Computed values

compound	symmetry	method	result
rhombohedral BiAsTe₃	R3m	DFT (LDA)	volume 29 Å³ per atom
rhombohedral CaZnCdSeO₆	R3	DFT (LDA)	electron effective mass 0.31 electron masses